Computed values

## Ga2Ca5Sb6 (space group Pbam)
Meep, on r2SCAN with the gap of HSE06 results
wire-grid extinction ratio at 365 nm: 44.7 dB
wire-grid transmittance at 365 nm: 61 %

## Sc8O7 (space group P4332)
r2SCAN results
net magnetic moment: 0.00 μB/atom